Calculated properties

When La4AgIn (P4/mmm) is calculated with r²SCAN, the orbital-resolved DOS at EF for La 5d (eV⁻¹ per La atom) is 0.77, the orbital-resolved DOS at EF for La 4f (eV⁻¹ per La atom) is 0.089, the orbital-resolved DOS at EF for Ag 4d (eV⁻¹ per Ag atom) is 0.063, the orbital-resolved DOS at EF for In 5s (eV⁻¹ per In atom) is 0.023 and the orbital-resolved DOS at EF for In 5p (eV⁻¹ per In atom) is 0.40. We ran r2SCAN+rVV10 on LiTl₃S₂ (No. 12) and found that its electron effective mass is 0.52 m_0. We ran r²SCAN on La₂CuAsS₅ (No. 36) and found that its electron effective mass is 0.88 m_0. When CaLaInSn (No. 47) is calculated with r²SCAN, the Vzz(Sn) is -17.0 ×10²¹ V/m² and the tin electric field gradient (EFG) asymmetry parameter is 0.63. We ran r2SCAN+rVV10 on C₇H₁₇EuO₁₁ (No. 2) and found that its per-atom electron population of the occupied Eu(5d) states is 1.2, its occupied Eu 5d band centre relative to the VBM is -3.84 eV, its per-atom electron population of the occupied Eu(4f) states is 6.2, its occupied Eu 4f band centre relative to the VBM is -0.73 eV, its per-atom electron population of the occupied H(1s) states is 0.5 and its occupied H 1s band centre relative to the VBM is -5.37 eV. We ran r²SCAN on CaSn₂O₂(PO₄)₂ (No. 70) and found that its electron effective mass is 0.45 m_0. We ran r²SCAN on C15 ZrZn₂ (No. 227) and found that its ħω_p is 4.19 eV, its square root of the mean-square Fermi velocity is 5.01 ×10⁵ m/s, its λ × ρ0 is 14.8 ×10⁻¹⁶ Ω m² and its transport spin polarization is 2 %. When TlBiZn₂Cl₈ (No. 148) is calculated with r2SCAN+rVV10, the density-of-states mass of conduction electrons is 3.7 m_0, the effective conduction band density of states (300 K) is 1.8e+20 cm⁻³, the gap to the next-higher conduction band is 0.18 eV, the effective mass (holes) is 7.1 m_0, the hole density-of-states effective mass is 12 m_0 and the VB effective density of states at room temperature is 9.8e+20 cm⁻³.